Crystal, System, Functional, Remark, Result
interstitial H near the interface of Si0.75Ge0.25 on Si(001) with the Si0.75Ge0.25 coherently strained, "1.3 Å deep in the Si from interface 1, bonds to 2 Si at charge +1 vs. 1 Si at charge -1", HISS, one site in one model; the same calculation in HSE06 missed its lab check, +1/-1 trap level above the Si0.75Ge0.25 valence band edge 0.77 eV
"interstitial hydrogen near the SiO2-on-Si0.75Ge0.25(110) interface, Si0.75Ge0.25 strained to Si", "5.2 Å from interface 2 in a-SiO2, bonded to 1 O for q = +1 and to 1 Si for q = -1", r2SCAN meta-GGA, one site in one model; a metastable level in HSE06; its depth differs with its charge; the same calculation in HSE06 missed its lab check, 0/-1 trap level above the Si0.75Ge0.25 valence band edge 0.08 eV
interstitially incorporated H close to where the HfO2/SiO2 stack meets a strained Si0.75Ge0.25(001) layer pseudomorphic to Si, "0.6 Å into the amorphous SiO2 from interface 4, the lower (001) face of Si0.75Ge0.25 against SiO2, bonded to 2 Si at charge +1, bonded to 1 Si at charge -1", TASK, one site in one model; one charge is only metastable; a lower state of another sort isn't counted; its depth differs with its charge; the same calculation in HSE06 missed its lab check, +1/0 trap level above the Si0.75Ge0.25 valence band edge -0.47 eV